DFT results

GaAs grown in a hydrogen ambient (10^−1 bar, 550 °C, anion share 0.52) with Be at a doping level of 10^19.25 cm⁻³ and given a post-growth anneal at 550 °C
functional: VASP (PBEsol with hybrid band edges)
log10 of the holes per cm³: 19.25
acceptor level: 0.0202 eV
supersaturation: -0.0671 eV

InP doped to 10^17.05 cm⁻³ with magnesium and grown at 800 °C with the anion chemical potential a fraction 0.7 of the way from the anion-poor to the anion-rich limit
functional: VASP (PBEsol)
log10 of the holes per cm³: 17.03
acceptor level: 0.0331 eV
log10 of the solubility per cm³: 18.86
supersaturation: -0.449 eV

GaSb with 12% AlSb, doped with 10^19.8 cm⁻³ Zn, grown at 550 °C with anion share 0
functional: our DFT code (r2SCAN)
log10 of the holes per cm³: 19.81
acceptor level: 0.0134 eV
log10 of the solubility per cm³: 20.22
supersaturation: -0.192 eV

WS2 grown in a hydrogen ambient (10^−3.5 bar, 1100 °C, anion share 0.85) with Nb at a doping level of 10^20.5 cm⁻³ and given a post-growth anneal at 425 °C
functional: VASP (PBEsol with hybrid band edges)
remark: hydrogen from H2 or its compound with the anion, whichever gives it the lower chemical potential
log10 of the holes per cm³: 20.50
acceptor level: 0.186 eV
supersaturation: -0.0255 eV